crystal  case  functional  remark  energy barrier measured from the isolated adsorbed reactants [eV]
CH3C(O)O* + O* -> CH2C(O)O* + OH* on Pt (111)  -  RPBE//rev-vdW-DF2  -  2.04
RhCl(PF3)2* + B* -> Rh(PF3)2* + BCl* on Rh (100)  -  rev-vdW-DF2  this method missed its lab check; a bond is so stretched that an adsorbate may be little more than its pieces; the barrier may be far too high, as the path may not begin at the reactant's lowest pose  0.92
the reaction NH3* + O* → NH2* + OH* on Ir(100)  -  rev-vdW-DF2  this method missed its lab check; a lower minimum lies just before the saddle  0.52
the reaction Ru(C6H6)(tmm)* + O* → Ru(cyclo[CCHCHCHCHCH])(tmm)* + OH* on Ru(0001) precovered with 10.1 O per nm²  1.59 nm² cell, tmm: trimethylenemethane  r²SCAN+rVV10//rev-vdW-DF2  the same calculation in rev-vdW-DF2 missed its lab check on clean surfaces' barriers; only an estimate, as no saddle converged  1.29
the reaction Mo(CH2CHCH2)Cp(CO)2* + O* → Mo(CH2CHCH2)(CO)2* + cyclo[CH(O)CHCHCHCH]* on Mo(110) precovered with 4.6 O per nm²  1.75 nm² cell  RPBE//rev-vdW-DF2  the barrier may be too low, as DFT didn't follow the whole path; DFT didn't follow the whole path  3.70
reaction Al(N(CH3)2)2* + CuI* → Al(N(CH3)2)2I* + Cu* on Al/Cu-terminated θ-CuAl2(101)  -  rev-vdW-DF2  this method missed its lab check; the surface itself rearranges  0.16
surface reaction of adsorbed MoF6 with adsorbed H, giving adsorbed MoF5 and HF, on Si-terminated tetragonal MoSi2(112) carrying 7.3 pre-adsorbed H per nm²  lateral cell area: 1.24 nm²  RPBE//rev-vdW-DF2  the layer rearranges into a higher form than its reference, and a lower one may exist; a ligand has nearly left the adsorbed molecule; a lower path, on which other bonds change too, may exist  2.42
reaction SiCH3* + H* → CH4* + Si* on Si/Ti-terminated C54-TiSi2(131) (axes a < b < c)  -  RPBE//rev-vdW-DF2  -  2.12